First-principles data

We ran DFT (PBEsol) on the (010) surface of Ti2CrN3 (space group Immm) (8.4 Å film) and found that its average DOS within approximately ±0.2 eV of the Fermi level is 0.375 states/eV per atom, its spin polarization around the Fermi energy is -21.55 % and its largest atomic spin magnetic moment is 2.755 Bohr magnetons.

We ran DFT (PBEsol) on the (010) surface of RbAgHfTe3 (space group P2_1/m) (8.3 Å thick film) and found that its electron affinity is 3.49 eV.